Calculated properties

DFT (PBEsol) run on Cs2Zn2BiP (space group P-6m2) (remark: without LO-TO splitting) finished: highest optical phonon frequency at Γ = 220 1/cm